First-principles data

Compound  Symmetry  Method  Remark  Result
monoclinic Ca4ZnCdAs4 (calcium zinc cadmium arsenide)  Cm  DFT (PBEsol)  -  heat of formation -1.0 eV per atom
tetragonal Ta4BN  I-4m2  HSE06 hybrid DFT  doubtful: it includes the strain energy of another functional's geometry  heat of formation -0.6 eV per atom
tetragonal BeHg3S4 (beryllium mercury sulfide)  I-42m  HSE06 hybrid DFT  -  theoretical energy gap 1.4 eV
orthorhombic W-Al-Ga compound W4AlGa  Cmmm  HSE06 hybrid DFT  -  theoretical energy gap 0.0 eV